Calculated properties

compound & space group & lab value & functional & result \\
\hline
LaOS & Cmce, No. 64 & - & DFT (r2SCAN) & density 5.29 g/cm³; energy above competing phases -2 meV/atom; cohesive energy 6.14 eV/atom \\
GeIrSe & P2$_{1}$/c, No. 14 & - & r2SCAN+rVV10 & density 10.67 g/cm³; energy above competing phases 65 meV/atom; cohesive energy 5.23 eV/atom \\
Nb$_{8}$MoC$_{9}$ & P$\bar{3}$1m, No. 162 & - & DFT (r2SCAN) & density 7.84 g/cm³; energy above competing phases 41 meV/atom; cohesive energy 7.53 eV/atom; states at Fermi level 0.39 per eV per atom \\
titanium phosphide (TiP) & P6$_{3}$/mmc, No. 194 & density = 4.27 g/cm³ (X-ray) & DFT-PBEsol & density 4.37 g/cm³; energy above competing phases -108 meV/atom; states at Fermi level 0.36 per eV per atom \\